Computed values

slab model of the monoclinic HfO2 (011) surface (P21/c, free-standing, 8 cation layers), O-to-N exchange at 3:2, 1× per face per 37 Å² cell by r2SCAN+rVV10 (remark: not checked against measurements; the k-mesh can miss a band edge) → average electron affinity (EA) of the top and bottom surfaces 1.54 eV
nonpolar o-phase (Pbcn) ZrO2 (111) film with 3 layers of metal ions and vacuum on both sides, Miller indices referred to a 5.0 × 5.6 × 5.2 Å cell, clean surface by HSE06 on r2SCAN+rVV10 geometries (remark: not checked against measurements; the Pbcn crystal isn't quite a minimum; it may have no barrier to the lower form; only metastable; the k-mesh can miss a band edge) → bulk-based electron affinity of the surface with the higher vacuum level 2.19 eV, bulk-based EA of the surface with the lower E_vac 1.70 eV
freestanding (110)-oriented rutile TiO2 (P42/mnm) film 6 cation layers thick, p(2×1), clean surfaces, 2 Nd on Ti sites plus 1 O vacancy per 38 Å², dopants one cation layer below the surface by one-shot HSE06 on r2SCAN+rVV10 orbitals and geometries (remark: not checked against measurements; one-shot gaps come out too wide in this compound; the k-mesh can miss a band edge; 4f levels left out) → electron affinity χ on the dopant side 4.51 eV, depth of the conduction band minimum below the vacuum level of the far face 4.34 eV, computed energy band gap (counting any surface states) 3.98 eV
freestanding (111)-oriented cubic fluorite CeO2 (Fm-3m) film 6 cation layers thick, 1x2 cell, bare film, Zr-doped at 1 Ce sites, cell area 102 Å², dopants at the surface cation sites by one-shot HSE06 on r2SCAN+rVV10 orbitals and geometries (remark: not checked against measurements; one-shot gaps come out too wide in this compound; the k-mesh can miss a band edge) → electron affinity χ on the dopant side 2.78 eV, depth of the conduction band minimum below the vacuum level of the far face 2.76 eV, computed energy band gap (counting any surface states) 4.29 eV
a free-standing (110) film of 6 cation layers cut from rutile (P42/mnm) TiO2, 2×1 cell, bare, doped with 2 Sc for Ti and 1 O vacancy per 38 Å² cell, dopants in the middle layers by one-shot HSE06 on r2SCAN+rVV10 orbitals and geometries (remark: not checked against measurements; one-shot gaps come out too wide in this compound; the k-mesh can miss a band edge) → EEA on the high-vacuum-level side of the film 4.50 eV, electron affinity relative to the lower of the film's two vacuum levels 4.39 eV, computed energy band gap (counting any surface states) 3.75 eV
unsupported (100) thin film of I41/amd anatase TiO2 with a thickness of 8 metal-atom layers, double-sided adsorption, 4 NH3 per side per (2×1) cell of 72 Å² by one-shot HSE06 on r2SCAN+rVV10 orbitals and geometries (remark: not checked against measurements; sensitive to the arrangement of H; one-shot gaps come out too wide in this compound; the k-mesh can miss a band edge) → bulk-referenced electron affinity (average of the two surfaces) 1.51 eV